First-principles data

PBEsol on HSE06 geometries predicts that a pair made of a F-for-O substitution and a Ga-for-Hf substitution in ordered Hf₀.₅Zr₀.₅O₂ (Pc, no. 7) (ferroelectric orthorhombic phase with alternating (001) planes of Hf and Zr, q = -1, S = 1/2, at the O site neighboring 2 Hf and 1 Zr at 2.11 Å on average, near-C1 symmetry) (remark: this charge is never the stable one) has a total spin population on the F atoms of 0.04 electrons, a total spin population on the Ga atoms of 0.44 electrons, a total spin population on the Hf atoms of 0.04 electrons, a total spin population on the O atoms of 0.38 electrons and a total spin population on the Zr atoms of 0.11 electrons.